- FeSi$_{64}$(110) [P$\bar{4}$3m], terminated by 16 Si, with FeSi$_{16}$ beneath, from the bulk band edges: DFT-HSE06 ionization potential 5.27 eV
- NiV2Te2O10 [P-1], (001) surface, ending in O over O and V, from the bulk band edges: DFT-HSE06 ionization potential 7.04 eV
- NPr$_{3}$S$_{3}$(001) [Pnma], S-terminated, with S, Pr, Pr, Pr, NS, NS, Pr, Pr, Pr, S, S, S, S and 2 Pr beneath, from the bulk band edges: DFT-HSE06 (remark: 4f levels left out) ionization potential 5.95 eV
- AgBiFe$_{2}$O$_{8}$(111) [P1], O-terminated, with O and FeO beneath, from the bulk band edges: DFT-HSE06 ionization potential 6.66 eV
- As$_{3}$Be$_{2}$Ge$_{2}$P(11$\bar{1}$) [C2], As-terminated, with BeGe beneath, from the bulk band edges: DFT-r2SCAN ionization potential 5.17 eV
- AgCrHfS$_{4}$(101) [Imma], terminated by a half-occupied layer of Cr, with Ag beneath, from the bulk band edges: DFT-r2SCAN ionization potential 4.99 eV
- Ba$_{5}$Fe$_{4}$S$_{11}$(100) [Pmn2$_{1}$], S-terminated, with Ba and BaS beneath, from the bulk band edges: DFT-HSE06 ionization potential 4.76 eV
- GeKNO(120) [Pca2$_{1}$], terminated by K (out of KGe), with O, N, Ge (out of KGe) and K beneath, from the bulk band edges: DFT-HSE06 ionization potential 4.80 eV
- cobalt(II) sulfate(100) [Pnma], terminated by a half-occupied layer of Co, with 3 O beneath, from the bulk band edges: DFT-HSE06 ionization potential 8.39 eV
- defect chalcopyrite cadmium gallium telluride(110) [I$\bar{4}$], terminated by a half-occupied layer of CdGa, with Te beneath, from the bulk band edges: r²SCAN+rVV10 ionization potential 5.45 eV
- stranskiite (As$_{2}$CuO$_{8}$Zn$_{2}$), (11$\bar{1}$) surface plane, O-terminated, with O and ZnO beneath, from the bulk band edges: DFT-r2SCAN ionization potential 8.42 eV
- CdMg$_{30}$O$_{32}$Zn(100) [P4/mmm], Mg$_{6}$CdZnO$_{8}$-terminated, with Mg$_{8}$O$_{8}$ beneath, from the bulk band edges: DFT-HSE06 ionization potential 5.35 eV
- CuNdS$_{3}$Sr(101) [Pnma], Cu-terminated, with S and S beneath, from the bulk band edges: DFT-r2SCAN (remark: 4f levels left out) ionization potential 5.73 eV
- Ba$_{2}$GeS$_{4}$(010) [Pnma], S-terminated, with Ba$_{2}$GeS$_{2}$ beneath, from the bulk band edges: DFT-HSE06 ionization potential 6.28 eV
- Ba$_{2}$CoCu$_{2}$O$_{2}$S$_{2}$(101) [I4/mmm], S-terminated, with Cu beneath, from the bulk band edges: DFT-r2SCAN ionization potential 3.41 eV
- CrF$_{4}$Sr(100) [I4/mcm], terminated by 2 F, with SrCr beneath, from the bulk band edges: DFT-HSE06 ionization potential 6.31 eV
- HgC4N3H5Cl2 [P21/m], (001) surface, ending in H over C and 2 H, from the bulk band edges: r²SCAN+rVV10 ionization potential 5.85 eV
- CaZnSbF [P4/nmm], (101) surface, ending in Ca over ZnF, from the bulk band edges: DFT-r2SCAN ionization potential 3.06 eV
- La3ONSe2 [C2/m], (20-1) surface, ending in O over La, from the bulk band edges: DFT-r2SCAN ionization potential 4.53 eV
- CrO$_{9}$V$_{3}$(100) [C2/c], terminated by a half-occupied layer of Cr, with O beneath, from the bulk band edges: r²SCAN+U ionization potential 7.00 eV
- BCsNa$_{2}$O$_{3}$(011) [Pmmn], CsNa-terminated, with O beneath, from the bulk band edges: DFT-HSE06 ionization potential 3.65 eV
- AgAsIn$_{2}$Te$_{2}$(001) [I$\bar{4}$m2], terminated by a half-occupied layer of Ag, with Te beneath, from the bulk band edges: DFT-HSE06 ionization potential 5.07 eV
- Hf$_{2}$InPt$_{2}$Sb(001) [I$\bar{4}$2d], Hf$_{2}$InSb-terminated, with 2 Pt beneath, from the bulk band edges: DFT-r2SCAN ionization potential 4.39 eV
- Li2MoO4 [R-3], (10-11) surface, ending in O over Li, Mo, O, Li (out of LiO) and 2 O, from the bulk band edges: DFT-r2SCAN ionization potential 8.36 eV
- Cu$_{2}$S$_{3}$SiTeZn(110) [Cm], terminated by a half-occupied layer of Zn, with Te beneath, from the bulk band edges: DFT-r2SCAN ionization potential 4.39 eV
- AsKZn(11$\bar{2}$4) [P6$_{3}$/mmc], AsKZn-terminated, with AsKZn beneath, from the bulk band edges: DFT-HSE06 ionization potential 3.76 eV
- CdIn2GeAs4 [I-42m], (110) surface, ending in As over 2 In, from the bulk band edges: DFT-HSE06 ionization potential 5.13 eV
- C10H12MnN2O6 [C2/c], (110) surface, ending in H (out of NH2) over H (out of CH), H (out of OH), C (out of C2H), C, H, H, CH (out of C2H), O (out of OH), C (out of CH), NH (out of NH2) and CO, from the bulk band edges: DFT-HSE06 ionization potential 5.36 eV
- CdCu$_{2}$S$_{3}$SiTe(111) [Cm], Cu-terminated, with S beneath, from the bulk band edges: DFT-r2SCAN ionization potential 5.24 eV
- orthorhombic calcium fluoride(001), F-terminated, with Ca beneath, from the bulk band edges: DFT-r2SCAN ionization potential 8.04 eV [experimental value: CaF2 (Fm-3m): ionisation energy = 11.96 eV (printed as work function, counted from valence band top)]
- double perovskite InO$_{6}$OsSr$_{2}$(010), O-terminated, with O beneath, from the bulk band edges: DFT-r2SCAN ionization potential 5.04 eV
- Al$_{4}$B$_{2}$CoO$_{10}$(001) [P2$_{1}$/c], O-terminated, with O and Al beneath, from the bulk band edges: r²SCAN+U ionization potential 7.72 eV